{"compound": "Y3ScO6", "space_group": "Cmc21", "system": "at 600 K", "method": "DFT (r2SCAN)", "frequency below which heat is carried (50%) [cm-1]": 68, "frequency below which heat is carried (90%) [cm-1]": 214}